First-principles data

LDA predicts that PbCdTe2 (R-3m) (+1.5% biaxial strain in the (0001) plane) has a strain energy E_s of 2.758 meV atom⁻¹ and an average in-plane normal stress (+ tensile, − compressive) of 1.034 GPa.

PBEsol predicts that Pb4TeSe3 (Pm-3m) (-3.6% uniaxial strain along [111], other dimensions held) (remark: doubtful) has a strain energy E_s of 8.767 meV atom⁻¹.

PET-OMAD-S (machine-learned potential) gives Mg2ZrTiS6 (R3) (-3% uniaxial strain along [11-20], other dimensions held) a strain energy E_s of 6.818 meV atom⁻¹ and a σ_uniaxial (tensile > 0) of -3.779 GPa.

EAM (force field) gives PtCu2Al3 (P4/mmm) (+3.38% shear strain between [001] and [100]) a strain energy E_s of 2.261 meV atom⁻¹ and a shearing stress of 1.442 GPa.

PET-MAD-S 1.6 (machine-learned potential) predicts that cuprite Cu2O (+2.4% biaxial strain in the (110) plane) has a strain energy E_s of 2.231 meV atom⁻¹ and an average in-plane normal stress (+ tensile, − compressive) of 1.241 GPa.

PET-MAD-S 1.6 (machine-learned potential) gives GeSi5N8 (Pm) (+3% biaxial strain in the (010) plane, other dimensions held) a strain energy E_s of 32.56 meV atom⁻¹ and an average in-plane normal stress (+ tensile, − compressive) of 15.31 GPa.

PET-OMat-S (machine-learned potential) predicts that CsB2C6 (Amm2) (+1.6% uniaxial strain along [010], other dimensions held) has a strain energy E_s of 4.730 meV atom⁻¹ and a σ_uniaxial (tensile > 0) of 5.946 GPa.

SevenNet-0 (machine-learned potential) predicts that CuAu-ordered GaP0.5As0.5 (-3% biaxial strain in the (001) plane, other dimensions held) has a strain energy E_s of 19.08 meV atom⁻¹ and an average in-plane normal stress (+ tensile, − compressive) of -4.879 GPa.

rigid-ion Morse (force field) gives ordered Mg0.4Zn0.6O (I-4m2) (+1.5% uniaxial strain along [001], other dimensions held) a strain energy E_s of 1.287 meV atom⁻¹ and a σ_uniaxial (tensile > 0) of 2.311 GPa.

EAM (force field) predicts that Fe2Co3Ni3 (Pmc21) (+5.4% shear strain between [001] and [010]) has a strain energy E_s of 2.498 meV atom⁻¹ and a shearing stress of 1.354 GPa.

PET-OMat-S (machine-learned potential) gives GeSn2N4 (P21/m) (+1% biaxial strain in the (001) plane) a strain energy E_s of 1.833 meV atom⁻¹ and an average in-plane normal stress (+ tensile, − compressive) of 1.898 GPa.

PBEsol gives Dy2Hf2O7 (Fd-3m) (+1% uniaxial strain along [110]) (remark: doubtful) a strain energy E_s of -11.34 meV atom⁻¹.

MACE-MPA-0 (machine-learned potential) gives LaBiAl2O6 (R32) (+3% biaxial strain in the (0001) plane) a strain energy E_s of 24.17 meV atom⁻¹ and an average in-plane normal stress (+ tensile, − compressive) of 11.02 GPa.

MACE-MPA-0 (machine-learned potential) gives PtCrO2 (C2/m) (+3.6% uniaxial strain along [001]) (remark: doubtful: it relaxed to a cell whose proportions differ from the given one's by over 8%) a strain energy E_s of 15.40 meV atom⁻¹ and a σ_uniaxial (tensile > 0) of 12.40 GPa.

MACE-MPA-0 (machine-learned potential) predicts that 39R-SiC (R3m) (+3% biaxial strain in the (11-20) plane, other dimensions held) has a strain energy E_s of 31.30 meV atom⁻¹ and an average in-plane normal stress (+ tensile, − compressive) of 14.92 GPa.

bond-order (force field) predicts that ordered Cd0.5Zn0.5Te (P3m1) (+2% biaxial strain in the (0001) plane) has a strain energy E_s of 6.729 meV atom⁻¹ and an average in-plane normal stress (+ tensile, − compressive) of 1.687 GPa.

r2SCAN predicts that LaYPt4Ga4 (P4mm) (-2% biaxial strain in the (001) plane) has a strain energy E_s of 4.816 meV atom⁻¹ and an average in-plane normal stress (+ tensile, − compressive) of -2.415 GPa.

PBEsol gives LiGaAsCl (I212121) (+2% biaxial strain in the (010) plane) a strain energy E_s of 2.163 meV atom⁻¹ and an average in-plane normal stress (+ tensile, − compressive) of 0.807 GPa.

GFN1-xTB (tight binding) gives ordered Ga0.75Al0.25N (Pm) (+2% biaxial strain in the (001) plane) a strain energy E_s of 6.128 meV atom⁻¹ and an average in-plane normal stress (+ tensile, − compressive) of 3.696 GPa.

CHGNet 0.3.0 (machine-learned potential) gives Ti3VO8 (Immm) (+1% uniaxial strain along [010], other dimensions held) a strain energy E_s of 1.184 meV atom⁻¹ and a σ_uniaxial (tensile > 0) of 3.425 GPa.

rev-vdW-DF2 gives Ba2YNbO6 (Fm-3m) (+2% biaxial strain in the (111) plane, other dimensions held) a strain energy E_s of 12.15 meV atom⁻¹ and an average in-plane normal stress (+ tensile, − compressive) of 6.041 GPa.

MACE-MPA-0 (machine-learned potential) predicts that ordered Al0.5Ga0.5BN2 (Amm2) (+1% uniaxial strain along [001]) has a strain energy E_s of 0.704 meV atom⁻¹ and a σ_uniaxial (tensile > 0) of 2.723 GPa.

PBEsol gives In4Ga3P6As (Cm) (+1.12% shear strain between [010] and [100]) a strain energy E_s of 0.443 meV atom⁻¹ and a shearing stress of 0.541 GPa.

PBE+D3(BJ) predicts that ordered InSe0.5S0.5 (R3m) (+2.25% shear strain between [1-100] and [0001]) has a strain energy E_s of 0.481 meV atom⁻¹ and a shearing stress of 0.259 GPa.